First-principles data

[revTPSS] SnSi5C6 [R3, #146]: electron effective mass = 0.37 electron masses
[DFT-PBE] LuNbO4 [P-4m2, #115] (remark: doubtful): electron effective mass = 0.60 electron masses
[DFT-r2SCAN] ScY2Al3N6 [P3m1, #156] (remark: doubtful): electron effective mass = 1.31 electron masses
[DFT-r2SCAN] BaSrTi2O6 [Fm-3m], +1.5% biaxial strain in the (001) plane, other dimensions held: electron effective mass = 0.65 electron masses
[DFT-PBEsol] BaSr2Cl6 [P-6, #174], under biaxial strain of -4.5% in the (0001) plane, other dimensions fixed: electron effective mass = 0.55 electron masses
[DFT-PBEsol] MgSc2GeO6 [P21/c, #14], under 5 GPa: electron effective mass = 1.61 electron masses
[PBE+D3(BJ)] MgCd2HgTe4 [Cm, #8], [001] axis strained uniaxially by +1.2%: electron effective mass = 0.07 electron masses
[DFT-PBEsol] Sc3In2N5 [R-3m, #166], (0001) plane strained biaxially by +2.4%: electron effective mass = 0.65 electron masses
[DFT-PBEsol] Li2TaNbO6 [R3, #146], strained +3% in shear between [1-100] and [11-20]: electron effective mass = 0.97 electron masses
[rev-vdW-DF2] InGaAlP3 [Cm, #8], (100) plane strained biaxially by +1.6%: electron effective mass = 0.11 electron masses
[AM05] Ge3SiO8 [Cmmm, #65], under biaxial strain of +1.5% in the (100) plane, other dimensions fixed: electron effective mass = 0.22 electron masses
[DFT-PBEsol] Cu2GaAlO4 [P-3m1, #164]: electron effective mass = 0.52 electron masses
[DFT-PBE] β-Si3N4 [P63/m, #176], [1-100] axis strained uniaxially by -3%: electron effective mass = 0.50 electron masses; vs observed: Si3N4 (amorphous): electron mass 0.5 m_e (film, approximate value)
[DFT-PBEsol] HfGe4SiN8 [C2/m], -2.25% uniaxial strain along [001], other dimensions held: electron effective mass = 0.28 electron masses
[DFT-PBE] Li8SnO6 [R-3], at 9 GPa: electron effective mass = 0.68 electron masses
[PBE+D3(BJ)] HfSnCl8 [P2, #3] (remark: doubtful): electron effective mass = 3.11 electron masses
[DFT-PBE] In2ClBr, sheet, +1% biaxial strain in its plane: electron effective mass = 0.33 electron masses
[DFT-PBEsol] SrMgTi2O6 [P4mm, #99] (remark: doubtful): electron effective mass = 0.71 electron masses
[DFT-PBE] CdInAlO4 [R3m, #160], [0001] axis strained uniaxially by -1% (remark: doubtful: the differences between the cells may be largely numerical noise or rounding): electron effective mass = 0.21 electron masses
[DFT-PBEsol] Hf3SnO8 [Pmm2, #25], [100] axis strained uniaxially by +2%: electron effective mass = 0.43 electron masses
[revTPSS] PbCdSe2 [R-3m, #166]: electron effective mass = 0.20 electron masses
[DFT-PBEsol] Pb4GeSeTe4 [R3m, #160], (0001) plane strained biaxially by -0.8%: electron effective mass = 0.12 electron masses
[DFT (LDA)] h-BN [P63/mmc], +2% biaxial strain in the (0001) plane, other dimensions held: electron effective mass = 0.50 electron masses
[DFT-r2SCAN] TiSiO4 [F-43m, #216]: electron effective mass = 3.84 electron masses
[DFT-PBE] MgZnAl4O8 [F-43m], +2.25% biaxial strain in the (001) plane: electron effective mass = 0.34 electron masses
[DFT (LDA)] pyrargyrite Ag3SbS3 (remark: doubtful: the gap is so narrow that the bands may be inverted): electron effective mass = 0.43 electron masses
[DFT-PBEsol] InScO3 [P3m1, #156], (11-20) plane strained biaxially by +1.2%: electron effective mass = 0.34 electron masses
[PBE+D3(BJ)] CsCl-type CsBr [Pm-3m, #221], under 2 GPa: electron effective mass = 0.52 electron masses
[r²SCAN+D3(BJ)] Ga4Te3Se [P3m1, #156], [0001] axis strained uniaxially by +2% (remark: doubtful): electron effective mass = 0.17 electron masses
[DFT (LDA)] Sc7InN8 [C2/m, #12]: electron effective mass = 0.27 electron masses
[DFT-PBEsol] 33R-SiC [R3m], +0.8% uniaxial strain along [0001]: electron effective mass = 0.49 electron masses; vs observed: unstrained SiC (phase not stated): electron mass 0.6 m_e
[revPBE] KNaH2Se2 [Pm], on the lattice of KNaH2S2: electron effective mass = 0.32 electron masses